{"formula": "V_O defect in the interface region of a-Al2O3 on a-InGaZnO4", "case": "0.7 Å into the amorphous InGaZnO4 from interface 2, total charge +1, reaction: H in the O vacancy → the vacancy + H on a nearby anion", "xc": "r2SCAN meta-GGA", "remark": "one path at one site in one model; may include a change elsewhere in the stack; only H's modes are counted; not checked against measurements", "zero-point correction to the forward barrier (with hydrogen) [eV]": -0.063, "zero-point correction to the forward barrier (with deuterium) [eV]": -0.045, "zero-point correction to the reverse barrier (with hydrogen) [eV]": -0.175, "zero-point correction to the reverse barrier (with deuterium) [eV]": -0.124, "zero-point correction to the reaction energy (with hydrogen) [eV]": 0.112, "zero-point correction to the reaction energy (with deuterium) [eV]": 0.079}
{"formula": "SiO2 on Si0.75Ge0.25(001) coherently strained to Si", "case": "Si dangling bond (backed by two Si and one Ge, a model of the Pb1 centre) near the interface, 1.0 Å into the Si0.75Ge0.25 from interface 1, total charge 0, reaction: Si• + HCl → Si-Cl + H", "xc": "r2SCAN meta-GGA", "remark": "one path at one site in one model; a route with other bond changes is lower; only H's modes are counted; not checked against measurements", "zero-point correction to the forward barrier (with hydrogen) [eV]": -0.177, "zero-point correction to the forward barrier (with deuterium) [eV]": -0.125, "zero-point correction to the reverse barrier (with hydrogen) [eV]": 0.018, "zero-point correction to the reverse barrier (with deuterium) [eV]": 0.013, "zero-point correction to the reaction energy (with hydrogen) [eV]": -0.195, "zero-point correction to the reaction energy (with deuterium) [eV]": -0.138}
{"formula": "Si dangling bond (three C back-bonds) near the nitrided SiO2/4H-SiC(0001) and (000-1) interfaces", "case": "0.7 Å into the 4H-SiC from interface 1, the Si face, (0001), of 4H-SiC against nitrided SiO2, total charge 0, reaction: Si-H + H′2 → Si-H′ + HH′", "xc": "r2SCAN meta-GGA", "remark": "one path at one site in one model; only H's modes are counted; the same calculation in HSE06 missed its lab check", "zero-point correction to the forward barrier (with hydrogen) [eV]": -0.030, "zero-point correction to the forward barrier (with deuterium) [eV]": -0.021, "zero-point correction to the reverse barrier (with hydrogen) [eV]": -0.029, "zero-point correction to the reverse barrier (with deuterium) [eV]": -0.020, "zero-point correction to the reaction energy (with hydrogen) [eV]": -0.001, "zero-point correction to the reaction energy (with deuterium) [eV]": -0.001}
{"formula": "a Si dangling bond (backed by two N and one O) near the interface of Si4O5N2 on Si(001)", "case": "1.9 Å into the amorphous Si4O5N2 from interface 1, total charge 0, reaction: Si-H + HF → Si-F + H2", "xc": "r2SCAN meta-GGA", "remark": "one path at one site in one model; only H's modes are counted; not checked against measurements", "zero-point correction to the forward barrier (with hydrogen) [eV]": -0.119, "zero-point correction to the forward barrier (with deuterium) [eV]": -0.084, "zero-point correction to the reverse barrier (with hydrogen) [eV]": 0.100, "zero-point correction to the reverse barrier (with deuterium) [eV]": 0.071, "zero-point correction to the reaction energy (with hydrogen) [eV]": -0.219, "zero-point correction to the reaction energy (with deuterium) [eV]": -0.155}